r²SCAN predicts that Li4CuOsO6 (No. 5) has a formation energy of -1.6 eV/atom.
r2SCAN+U predicts that Ba3MgPu2O9 (No. 164) has a formation energy of -3.2 eV/atom.
r2SCAN+rVV10 gives cubic LiI a formation energy of -1.4 eV/atom. In experiments on LiI (Fm-3m), the formation enthalpy is -271 kJ/mol, or -1.4 eV/atom (cubic).
r2SCAN+rVV10 gives ordered Ba0.5Sr0.5Te (No. 123) a formation energy of -2.1 eV/atom.
r²SCAN gives ZrCuGa (P63/mmc) a formation energy of -0.4 eV/atom.
r2SCAN+rVV10 predicts that BaLuAgTe3 (No. 63) has a formation energy of -1.4 eV/atom.
r²SCAN predicts that Zr2Pd2Cu2InGa (No. 115) has a formation energy of -0.5 eV/atom.
r²SCAN gives BaBe2As2 (No. 139) a formation energy of -0.8 eV/atom.
r²SCAN predicts that WMoSn (I4/mmm) has a formation energy of 0.0 eV/atom.
r²SCAN gives MgAg2Ga3 (No. 26) a formation energy of 0.0 eV/atom.
r2SCAN+rVV10 predicts that Li3Tl2Br5 (No. 12) has a formation energy of -1.4 eV/atom.
r²SCAN gives Sc4PdAu2Ga (R-3m) a formation energy of -0.8 eV/atom.
r²SCAN gives La5RhAg2 (No. 62) a formation energy of -0.4 eV/atom.
r²SCAN predicts that MgIr2Al2 (No. 127) has a formation energy of -0.8 eV/atom.
r²SCAN predicts that CrCo5Al4 (P4/mmm) has a formation energy of -0.4 eV/atom.
r²SCAN gives TiRhAl (P-62m) a formation energy of -0.8 eV/atom.